Calculated properties

| Crystal | Case | Method | Remark | Result |
|---|---|---|---|---|
| Co solute at the Σ5(210)[001] STGB in fcc Cu | A = 0.86 nm² per solute | RPBE | the same calculation in r2SCAN missed its lab check | energy change on moving the solute from a substitutional site in bulk Cu to the most stable segregation site 0.07 eV |
| Al-segregated Cu(111)/3C-SiC(1̄1̄1̄) coincidence interface, C-terminated | on the most strongly compressed Cu site, 0.72 nm²/solute, 13:9 matched surface cells, rotated 13.9°, SiC strained by -1.4%/-1.4% | r2SCAN | not checked against measurements; an idealized interface, with no sites tried inside the SiC | solute binding energy relative to a substitutional site in bulk Cu, negative if bound -0.25 eV |
| Ta at the coincidence interface of Cu(111) with β-Si3N4(0001) | substituting for Cu 0.2 Å from the interface plane, one solute atom per 0.50 nm², matched at 9:1 surface cells, rotated by 0°, Si3N4 strained by -0.3% and -0.3% | r2SCAN | not checked against measurements; an idealized interface, with no sites tried inside the Si3N4 | solute binding energy relative to a substitutional site in bulk Cu, negative if bound -0.46 eV |
| silver at the coincidence-lattice interface between the (001) faces of Cu and TiN | solute coverage 1 atom per 0.83 nm², 13:9 coincidence cell, 33.7° rotation, TiN strained 1.5% and 1.5% | PBEsol | not checked against measurements; an idealized interface, with no sites tried inside the TiN | energy change on moving the solute from a substitutional site in bulk Cu to the most stable segregation site -0.59 eV |
| interfacial Co at coincident Cu(111)/Ti(0001) | substituting on the most open Cu site, one solute atom per 0.66 nm², matched at 4:3 surface cells, rotated by 30°, Ti strained by -0.6% and -0.6% | r2SCAN | not checked against measurements; an idealized interface, with no sites tried inside the Ti | solute binding energy relative to a substitutional site in bulk Cu, negative if bound -0.22 eV |
| interfacial Zn at coincident Cu(111)/Ru(0001) | area per solute 0.72 nm², surface cell ratio 13:12, relative rotation 16.1°, residual Ru strain -2.7% / -2.7% | r2SCAN | not checked against measurements; an idealized interface, with no sites tried inside the Ru | energy change on moving the solute from a substitutional site in bulk Cu to the most stable segregation site -0.14 eV |
| F at the coincidence interface of Cu(111) with bcc Ta(110) | one solute atom per 0.78 nm², matched at 14:10 surface cells, rotated by 10.2°, Ta strained by 3.1% and -2.7% | PBEsol | not checked against measurements; an idealized interface, with no sites tried inside the Ta | energy change on moving the solute from a substitutional site in bulk Cu to the most stable segregation site -1.69 eV |
| interfacial Ag in the Cu(111)/Al₂O₃(0001) coincidence interface (alpha polymorph of Al₂O₃, Al-terminated) | Cu replaced by a solute atom 1.6 Å from the interface, coverage one solute per 0.72 nm², 13 and 4 surface cells matched, relative rotation 13.9°, Al₂O₃ strained -4.2% and -4.2% | r2SCAN | not checked against measurements; an idealized interface, with no sites tried inside the Al2O3; the cell's two interfaces act on each other across the thin layer | solute binding energy relative to a substitutional site in bulk Cu, negative if bound -0.28 eV |